{"formula": "Sc3Rh5B2", "sg": "P4/mbm", "case": "(101) surface", "xc": "r2SCAN", "work function φ [eV]": 3.49}
{"formula": "filled skutterudite Fe₄P₁₂Th", "xc": "r2SCAN", "bulk elastic modulus [GPa]": 171}
{"formula": "ILa₇LiO₃₂Ta₇", "sg": "#1", "xc": "r2SCANh", "enthalpy of formation [eV per atom]": -3.19}
{"formula": "Au₇CdPt₄", "sg": "#156", "xc": "r2SCAN", "shear modulus [GPa]": 38, "elastic modulus (E) [GPa]": 105}
{"formula": "Au₆HfTi₂", "sg": "#71", "case": "(310) facet, slab: large", "xc": "r2SCAN", "adsorption energy E_ads of F at the r2SCAN level [eV]": -2.28}
{"formula": "Ir₂Pt₂RhV", "sg": "#12", "case": "(001) facet", "xc": "r2SCAN", "remark": "on (001), next to Pt", "dissociative adsorption barrier of gas-phase H₂O (r2SCAN) [eV]": 0.83, "Ea(H₂O* dissociation, r2SCAN) [eV]": 1.15, "energy of the H₂O dissociation transition state with the r2SCAN functional [eV]": 0.83, "r2SCAN dissociative adsorption energy of H₂O (adjacent fragments) [eV]": 0.66}
{"formula": "YPt2Cu6Au4", "sg": "Immm", "xc": "r2SCAN", "crystal density [g/cc]": 13.96, "energy above the lowest-energy combination of other phases [meV/atom]": 16, "crystal binding energy relative to isolated atoms [eV per atom]": 4.35, "DOS at the Fermi level [per eV per atom]": 0.33}
{"formula": "Ca₆O₈Ru", "sg": "#225", "xc": "r2SCAN", "shear modulus [GPa]": 71, "elastic modulus (E) [GPa]": 176}
{"formula": "NaSn6Ge24TcTe32", "sg": "Cm", "xc": "r2SCAN+rVV10", "cell volume per atom [Å³/atom]": 28.2}
{"formula": "BiMoO₅Tl", "sg": "#2", "xc": "r2SCAN", "shear modulus [GPa]": 12, "elastic modulus (E) [GPa]": 29}
{"formula": "HfZnGa2", "sg": "P42/mmc", "xc": "r2SCAN", "enthalpy of formation [eV per atom]": -0.42}
{"formula": "N₃ReTa₄", "sg": "#187", "case": "(101̄2) facet", "xc": "r2SCAN", "surface energy [J m⁻²]": 2.75}